- BaPtSn (space group P6̄m2): AM05 electronic density of states near the Fermi level (within about 0.2 eV) 0.798 states/eV per atom, ⟨vF⟩ 4.305 10⁵ m/s
- LuTiSn (space group P4/nmm): r²SCAN ρph(300 K) in the ab plane 38.49 μΩ-cm, phonon-limited resistivity along the c axis at 300 K 74.64 μΩ-cm, λep 0.239, electron MFP at 300 K 5.505 nm
- Zr₂InN (space group R3m): HSE06 (remark: without LO-TO splitting) maximum zone-center phonon frequency (no LO-TO splitting) 520 1/cm
- La₂TaVO₈ (space group I4̄m2): vdW-DF-cx energy of mixing ΔE_mix (reference states: LaVO₄ and LaTaO₄, both in space group I41/amd) 2.814 meV/atom
- ZnHgGe₂O₆ (space group R3): HSE12+SOC theoretical lowest direct bandgap 3.048 eV, direction-averaged hole mass mh (harmonic mean) 1.530 m_0
- Rb₃KS₂ (space group P4̄m2): HSE06 theoretical E_gap 2.94 eV
- RbCuO₂ (space group Cmcm): PBEsol lowest zone-centre optic mode frequency (negative when imaginary) 70.50 1/cm
- SrLaI₅ (space group C2/c): r²SCAN average distance between Sr and its 10 nearest neighbours 3.730 Å